First-principles data

Compound; Symmetry; Method; Result; observed
hexagonal DyCuGe; P6₃mc, #186; r2SCAN meta-GGA; "size of the Ge NMR quadrupolar coupling CQ 13.2 MHz; highest-frequency Ge NQR line 2.20 MHz"; -
orthorhombic C₁₀H₁₀AgF₆N₄PS; P2₁2₁2, #18; r2SCAN+rVV10; "mean Ag Bader volume 21.3 Å³; mean C Bader volume 8.9 Å³; mean P Bader volume 2.1 Å³; mean N Bader volume 14.1 Å³; mean H Bader volume 5.8 Å³; mean S Bader volume 26.1 Å³"; -
Th2Ni17; P63/mmc; r2SCAN meta-GGA; "electron occupation of the 6d subshell per thorium atom 3.1; EF-referenced center of mass of the occupied Th 6d partial DOS -3.25 eV; electron occupation of the 5f subshell per thorium atom 0.7; EF-referenced center of mass of the occupied Th 5f partial DOS -2.04 eV; electron occupation of the 3d subshell per nickel atom 8.8; EF-referenced center of mass of the occupied Ni 3d partial DOS -2.12 eV"; -
Hf4CuSi3; Pmm2; r2SCAN meta-GGA; "small-sphere absorption in water over the 400–700 nm range 13 μm²/μm³; small-sphere absorption in water over the 700–1350 nm range 5.6 μm²/μm³"; -
orthorhombic phosphorus pentabromide; Pbcm, #57; r2SCAN+rVV10; "rigidity modulus 4.2 GPa; modulus of elasticity in tension 11.2 GPa; ν 0.32; density ρ 3.65 g/cm^3; bulk modulus B 10.0 GPa; elastic anisotropy index Aᵁ 0.96"; density 3.596 g/cm³ (single crystal, X-ray density, X-ray diffraction)
cubic ZrCo₄Au; F4̄3m, #216; r2SCAN meta-GGA; "unscreened plasma frequency 3.78 eV; RMS Fermi velocity 2.70 ×10⁵ m/s; λ × ρ0 11.1 ×10⁻¹⁶ Ω m²; transport spin polarisation 41 %"; -
monoclinic MoP₄O₁₂; C2/c, #15; r2SCAN+U; "largest sphere-integrated spin magnetic moment 1.14 Bohr magnetons; mean spin-splitting energy over the uppermost 1 eV of the occupied bands 0.007 eV; average spin splitting in the lowest 1 eV of unoccupied states 0.009 eV; altermagnetic stabilisation energy, min E_other − min EAM 0.0 meV per magnetic atom"; -
tetragonal Ba₂MgAu₄Ga₃; P4̄m2, #115; r2SCAN meta-GGA; "interband imaginary permittivity ε″ at 0.5 eV 58; interband imaginary permittivity ε″ at 0.75 eV 33; interband imaginary permittivity ε″ at 1 eV 34; interband imaginary permittivity ε″ at 1.25 eV 27; interband imaginary permittivity ε″ at 1.5 eV 23; interband imaginary permittivity ε″ at 2 eV 19"; -